Crystal	Symmetry	System	Theory	Remark	Surface energy [J/m²]	experiment
ordered Mg0.6Zn0.4O	I4/mmm, no. 139	(110) slab, 6.4-Å-thick slab	rigid-ion Morse (force field)	-	1.06	-
SrCaTi2O6	I-42m, no. 121	(100) slab, 5.4-Å-thick slab	DFT (PBEsol)	-	0.92	-
FeB-type ZrSi	-	(010) slab, 7.6-Å-thick slab	r2SCAN meta-GGA	doubtful: it includes the strain energy of another functional's geometry	1.85	-
Cs2HfS3	P2_1/m, no. 11	(010) slab, 7.7-Å-thick slab	DFT (PBE)	doubtful: it includes the strain energy of another functional's geometry	0.02	-
C54 TiSi2	Fddd	(100) surface, 7.1 Å film	DFT-LDA	doubtful: it includes the strain energy of another functional's geometry	2.45	-
ordered Hf0.5Ti0.5Si2	Amm2, no. 38	(010) slab, 7.2-Å-thick slab	RPBE	doubtful: it includes the strain energy of another functional's geometry	1.83	-
VTaC2	P4/mmm, no. 123	(110) slab, 4.3-Å-thick slab	DFT (PBE)	-	1.57	-
AuCu2Sn	Ama2, no. 40	(100) slab, 6.5-Å-thick slab	PET-OMAD-S (machine-learned potential)	-	0.97	-
FeCoB2	Pmc2_1, no. 26	(010) slab, 7.9-Å-thick slab	DFT (PBE)	-	2.94	-
monoclinic ZrO2	P2_1/c, no. 14	(010) slab, 5.2-Å-thick slab	rigid-ion Morse (force field)	-	3.77	ZrO2 (monoclinic, P21/c): mean surface energy 1.9 J/m² (surface enthalpy, derived from experimental data)
HfTa4C5	C2/m, no. 12	(100) slab, 4.6-Å-thick slab	PET-OMAD-S (machine-learned potential)	-	4.07	-
NiFe	R-3m	(10-10) surface, 3.6 Å film	DFT (PBE)	-	2.23	-
AgAl	P-6m2, no. 187	(11-20) slab, 8.9-Å-thick slab	r2SCAN meta-GGA	doubtful: it includes the strain energy of another functional's geometry	0.96	-
δ′-NbN	-	(10-10) slab, 7.7-Å-thick slab	rVV10	doubtful: it includes the strain energy of another functional's geometry	2.37	-
CaMn2Ge2	I4/mmm, no. 139	(100) slab, 3.9-Å-thick slab	DFT-LDA	doubtful: it includes the strain energy of another functional's geometry	1.71	-
RuB2-type OsB2	-	(100) slab, 7.2-Å-thick slab	DFT (PBE)	-	2.53	-